DFT results

TaNb₁₄Rh in Cmmm by r2SCAN -> D(EF) with spin-orbit interaction 1.15 per eV per atom, SOC-corrected cohesive energy 6.43 eV atom⁻¹
Cs₂PmTbO₄ in P2/m by r2SCAN -> volume per atom 19.3 Å³/atom
BaNiSn in P21/c by r2SCAN -> unscreened intraband plasma energy 1.63 eV, lowest of the three principal unscreened plasma energies 1.47 eV, lowest plasmon excitation energy 10.69 eV, total solar absorptance of an opaque surface 50 %, luminous transmittance of a 10 nm thick film 36 %, width of the hyperbolic region 0.00 eV
SrEuCl₄ in P4/mmm by HSE06 -> theoretical smallest direct gap 3.77 eV
ScMgNi in Cmcm by r2SCAN -> unscreened intraband plasma energy 4.57 eV, lowest of the three principal unscreened plasma energies 4.10 eV, lowest plasmon excitation energy 12.29 eV, localized surface plasmon resonance quality factor −ε1/ε2 at 633 nm 0.47, total solar absorptance of an opaque surface 36 %, luminous transmittance of a 10 nm thick film 27 %
PbP₂O₆ in P2₁/c by HSE06 -> theoretical smallest direct gap 5.90 eV, theoretical Eg^SOC 5.47 eV, theoretical spin-orbit-corrected direct band-gap energy 5.47 eV
YMgAl₄ in Immm by r2SCAN -> NN Al–Al separation 2.66 Å, NN Mg–Al separation 2.97 Å, NN Y–Al separation 3.08 Å
CaPdZn₄ in F4̄3m by r2SCAN -> reflectance at a wavelength of 450 nm 58 %, reflectance at a wavelength of 550 nm 68 %, reflectance at a wavelength of 633 nm 68 %, reflectance at a wavelength of 650 nm 68 %
TiMo(PO₄)₃ in R3c by r2SCAN+U -> density ρ 3.09 g/cm^3
Rh₁₂ZnB₆ in Im3̄ by r2SCAN -> d ln M/d ln V 7.08, hydrostatic bulk modulus 233 GPa
MoRh₄Pt₃ in I4/mmm by r2SCAN -> real part ε1 of the complex permittivity for 633 nm light -27, imaginary permittivity ε″ at 633 nm 38
Pb₃SnBr₆Cl₂ in C2/m by r2SCAN+rVV10 -> Bader partial charge averaged over Pb sites 1.26 e, Bader partial charge averaged over Sn sites 1.20 e, Bader partial charge averaged over Br sites -0.60 e, Bader partial charge averaged over Cl sites -0.68 e
Ta2O5 in Cmcm by r2SCAN -> number of electrons in occupied 5d states per Ta atom 2.3, tantalum 5d band centre (filled states only, valence band top at zero) -3.62 eV, number of electrons in occupied 2p states per O atom 4.8, oxygen 2p band centre (filled states only, valence band top at zero) -2.35 eV
Y₃Mg₃C in Fd3̄m by r2SCAN -> Bader partial charge averaged over Y sites 1.42 e, Bader partial charge averaged over Mg sites -0.59 e, Bader partial charge averaged over C sites -2.48 e
ordered Sb₂Se₀.₇₅S₂.₂₅ in P1̄ by r2SCAN+rVV10 -> density of states effective mass for electrons 1.2 m_0, conduction band effective density of states Nc at 300 K 3.5e+19 per cm³, energy difference between the first and second conduction bands 0.00 eV, effective mass (holes) 1.4 m_0, DOS effective mass m*_DOS (holes) 2.0 m_0, Nv at 300 K 7.3e+19 per cm³
HfTi₆In in Amm2 by r2SCAN -> Bader partial charge averaged over Hf sites -0.32 e, Bader partial charge averaged over Ti sites 0.28 e, Bader partial charge averaged over In sites -1.34 e